crystal, space group, system, method, remark, result
cubic MgO, #225, "V(Mg), charge +1, spin 3/2, about C2v symmetry, nucleus: O with 5 Mg at 2.01 to 2.05 Å, 3.07 Å from the atom with the most spin", r²SCAN on HSE06 geometries, "HSE06, which gave the structure, may spread the hole too far", ∫(ρ↑ − ρ↓) dV over the atom's Voronoi cell 0.083 electrons
gaseous InMe(OiPr), -, name: isopropoxo(methyl)indium, ωB97M-V//ωB97X-D3(BJ), not checked against measurements, vertical ionisation energy (VIE) 7.33 eV; ionization energy (adiabatic) 6.35 eV; electron affinity at the fixed neutral geometry 1.31 eV; AEA 1.78 eV; first VDE of the corresponding monoanion 2.12 eV
hexagonal Ba5Ga5Pb, #187, after r2SCAN structural relaxation, GGA-PBEsol, -, "a-axis ρ₀λ figure of merit in the constant-mean-free-path approximation 38.1 ×10⁻¹⁶ Ω m²; c-axis ρ₀λ figure of merit in the constant-mean-free-path approximation 35.0 ×10⁻¹⁶ Ω m²; ρλ (constant λ, from direction-averaged σ) 37.0 ×10⁻¹⁶ Ω m²"
hexagonal MoSi2, -, "H(i), atoms exchanged with reservoirs of the pure elements", rev-vdW-DF2 with HSE06 band edges, an unsure finite-size correction; not checked against measurements, E_form (E_F at midgap) 1.90 eV; stable charge state q at midgap E_F 1 e
Si-terminated bare CoSi2(111) surface (outermost trilayer Si-Co-Si), -, "surface Co atom (bonded to 7 Si, and to C of the adsorbate; 0.2 Å below the adsorbate-free surface's top heavy atom; one of 2 alike) beside reacted Co2(CO)8 (split into 2 × C4CoO4 (on Co and Si)), 0.91 nm⁻² coverage", r²SCAN ΔSCF on r²SCAN+rVV10 geometries, "its lab check passed, but had no case like this; its calibration, in a metal, may not carry over; other products may be lower", cobalt 2p3/2 electron binding energy below the Fermi level after calibration against a single experimental peak 778.89 eV
single C atom on a freestanding h-BN monolayer with one B vacancy, -, -, HSE06-D3(BJ) on r²SCAN+rVV10 geometries, "r2SCAN+rVV10 missed the one such barrier measured; only between two bound sites, not for getting free; partly strain, at r2SCAN+rVV10's lattice constant", permeation barrier across the sheet relative to the landing site 0.02 eV
BCl/Rh(111) adsorption system, -, -, r²SCAN+rVV10//rev-vdW-DF2, the same calculation in rev-vdW-DF2 missed its lab check; the slab's lower magnetic state isn't used, "formation energy (gas-phase references: BH3, HCl, H2) -3.01 eV"
"(3-dimethylaminopropyl)dimethylindium adsorbed on hydroxylated wurtzite ZnO(0001), with 5.6 bridging OH per nm²", -, associative (non-dissociative) adsorption at 0.92 nm⁻², rev-vdW-DF2//r²SCAN+rVV10, "not checked against measurements; partly dissociated, with a bond stretched by over 18%; the slab has an unscreened polarization field; a bond of the surface opens", adsorption energy (negative if bound) -1.48 eV
polar orthorhombic ZrO2, -, Ge(Zr), r²SCAN with HSE06 band edges, such peaks were too low in GaN, peak photon energy emitted if hole capture by the -2 charge state is radiative 2.34 eV
amorphous indium-gallium oxide (1:1 In:Ga), -, "O atom (bonded to 2 In and 1 Ga; 3.28 Å from the defect) at an O vacancy holding one H (charge -1; as H on metal; the missing O was bonded to 2 In and 1 Ga; nearest metals In at 1.8 Å, In at 2.1 Å, Ga at 2.1 Å, In at 3.7 Å and Ga at 3.7 Å)", HSE06 on r²SCAN geometries, "such values missed their lab check; a learned potential made the glass; metals trap two of the electrons, and in HSE06 such forms are almost never as stable as charge +1", C_Q(¹⁷O) 5.29 MHz
gas-phase reaction InH3(PH3) → InH3 + PH3, -, -, a collision-limit estimate on CCSD(T)//PBE0-D3(BJ), not checked against measurements, upper-limit estimate of log10(k_∞ / s⁻¹) at T = 200 °C 11.6; upper-limit estimate of log10(k_∞ / s⁻¹) at T = 300 °C 12.3; upper-limit estimate of log10(k_∞ / s⁻¹) at T = 400 °C 12.7
non-crystalline HfO2 with 6.7 surface OH groups per square nanometer, -, "reaction MoCl5 → MoCl4* + Cl* at a full inhibitor layer of acetylacetone (enol) (bound by Hacac + OH* → C5H7O2* + H2O; 3.3 per nm²), less one molecule per cell,, supercell area of 1.19 nm²", HSE06-D3(BJ)//r²SCAN+rVV10, not checked against measurements; one patch of a glass that a learned potential made; the top may be a constrained point on the way into the layer, "E_TS relative to the separated reactants -0.30 eV; shift of the transition-state energy by the inhibitor, inhibited less uninhibited surface, each at its best site 2.60 eV"
interstitial H near the Si3N4/GaN interfaces on both polar faces, -, "in a-Si3N4, 2.5 Å from the Si3N4/GaN(000-1) interface (N face, interface 2), bound to 1 N for q = +1 and 1 Si for q = -1", HSE06, "one site in one model; the H stays a proton, with its electrons on the stack's own atoms; its depth differs with its charge; this method missed its lab check", "spacing of the (q/q−1) and (q+1/q) charge transition levels, U_eff = ε(q/q−1) − ε(q+1/q), at q = 0 -1.62 eV"
homogeneous gas-phase protolytic reaction between HfCl4 and HI producing HfCl3I and HCl, -, -, transition-state theory with Eckart tunneling on ωB97M-V//ωB97X-D3(BJ), this method missed its lab check on rates, "log₁₀ reaction probability per collision (100 °C, high-pressure limit) -9.4; log₁₀ reaction probability per collision (200 °C, high-pressure limit) -8.1; log₁₀ reaction probability per collision (300 °C, high-pressure limit) -7.3; log₁₀ reaction probability per collision (400 °C, high-pressure limit) -6.6"
clean (110) surface of RuAl, -, "O atom (bonded to 2 H, and to Ru of the surface) of intact adsorbed H2O, 1.00 nm⁻² coverage", r²SCAN on r²SCAN+rVV10 geometries, -, "ground-state Bader charge of O -1.24 e; final-state Bader charge of O, including the core-hole charge -0.99 e; adsorbate's uptake of Bader electrons in response to core ionisation (overstates the charge transfer) 0.55"
clean ruthenium (0001) surface, -, "(cyclopentadienyl)trimethoxohafnium adsorbed on a full inhibitor layer of (dimethylamino)trimethylsilane (bound by SiMe3(NMe2) → SiC5H14N* + ½ H2; 1.9 per nm²), supercell area of 1.57 nm²", optB88-vdW//r²SCAN+rVV10, not checked against measurements, "molecular E_ads, negative for exothermic adsorption -0.72 eV"